Ni2AuGa (space group #123) (under biaxial strain of +1.2% in the (001) plane) was studied in HSE06 (remark: without LO-TO splitting), where its highest zone-center phonon frequency equals 235 cm-1. CsRb2InBr3Cl (space group #6) was studied in PBEsol, where its volume equals 39 Å³/atom. Within LDA, CdAlSbSe (space group #160) (under biaxial strain of -2.4% in the (0001) plane) is found to have an energy relative to the unstrained cell of 11.19 meV/atom and a mean in-plane stress, positive in tension of -2.760 GPa. Sc2LaSi6 (space group P6/mmm) was studied in PBEsol, where its lowest optical phonon at the zone centre (negative if imaginary) equals 38.17 cm⁻¹. FrAuS (space group #63) was studied in r²SCAN, where its static dielectric constant equals 8. Within HSE06, Ga2SeS (space group #10) is found to have a formation energy of -0.6 eV/atom. NbNiGe (space group #139) was studied in vdW-DF-cx, where its formation energy equals -0.5 eV/atom. Within HSE06, CsRbSrSe2O8 (space group R3m) is found to have a formation energy of -1.6 eV/atom. Within PBEsol, NdCuSi (space group #194) is found to have a net magnetic moment of 1.1 μB/atom. HfTa2W3 (space group Cmm2) was studied in HISS+SOC, where its calculated band gap equals 0.0 eV. Within r²SCAN, Mg2Sn2Se3Te (space group #8) (under biaxial strain of -3% in the (100) plane) (remark: without LO-TO splitting) is found to have a highest zone-center phonon frequency of 247 cm-1. Within PBEsol, CaRhGa (space group #129) is found to have a lowest optical phonon at the zone centre (negative if imaginary) of 118.6 cm⁻¹. Within LDA, Cs2SN2 (space group #166) is found to have a volume of 26 Å³/atom. Within MACE-MPA-0 (machine-learned potential), K2Na2MgZn3P4 (space group Fmm2) (+3% uniaxial strain along [100], other dimensions held) (remark: without LO-TO splitting) is found to have a highest zone-center phonon frequency of 304 cm-1. InGaS2 (space group #31) (uniaxial [010] strain of -1.6%) was studied in HSE06+BSE, where its refractive index at 589 nm with excitons equals 3.217. SrSnNb2O8 (space group #12) was studied in PBEsol, where its lowest optical phonon at the zone centre (negative if imaginary) equals 68.13 cm⁻¹, its mean electronic relative permittivity equals 3.465 and its long-wavelength refractive index (mean over directions) equals 1.861. Within rev-vdW-DF2, In2SeS (space group #8) (uniaxial [010] strain of -2%) is found to have a volume of 25 Å³/atom. Within PBEsol, Ba2TiMnSe6 (space group #164) (under biaxial strain of +1.5% in the (0001) plane) (remark: not the ground state) is found to have a density of states within about 0.2 eV of the Fermi level of 0.332 states/eV per atom, a spin polarisation near the Fermi level of -6.19 %, a largest spin moment on one atom of 2.690 μB, an energy relative to the unstrained cell of 2.984 meV/atom and a mean in-plane stress, positive in tension of 1.278 GPa. Within r²SCAN, ScZnNiIn (space group #216) is found to have a calculated band gap of 0.0 eV. MgHg2Se2Te (space group Imm2) was studied in r²SCAN, where its lowest optical phonon at the zone centre (negative if imaginary) equals 20.98 cm⁻¹. Within r²SCAN, LiBa4CuC2O10 (space group I-42m) is found to have a calculated smallest direct gap of 1.947 eV. Within PBEsol, CsNaOsO4 (space group I-4) is found to have a volume of 23 Å³/atom. Au2MgZn (space group #123) was studied in LDA (remark: without LO-TO splitting), where its highest zone-center phonon frequency equals 275 cm-1. Within SevenNet-l3i5 (machine-learned potential), Sn2Bi2Te5 (space group #8) is found to have a formation energy of -0.2 eV/atom. Ta2VC3 (space group #164) was studied in mBEEF, where its volume equals 10 Å³/atom. Within r²SCAN, chalcopyrite CuGaSe2 is found to have a bulk modulus of 70 GPa. As measured, it has a bulk modulus of 71 GPa (chalcopyrite). Within LDA (VWN), LiCdIrH6 (space group F-43m) is found to have a mean electron effective mass of 0.52 m_e. Pt4S7Te (space group #160) was studied in HSE06, where its bulk modulus equals 59 GPa. Within M06-HF, CsK3Au2Sb2 (space group #6) is found to have a calculated band gap of 5.6 eV. PtNiSe4 (space group #10) was studied in r2SCAN+D3(BJ), where its mean distance from the Se site to its 3 nearest neighbours equals 2.453 Å. Within vdW-DF-cx, BaAu2B2 (space group #139) is found to have a density of states within about 0.2 eV of the Fermi level of 0.366 states/eV per atom. Within RPA@r2SCAN, TiRhAl2 (space group #99) is found to have a formation energy of -0.6 eV/atom.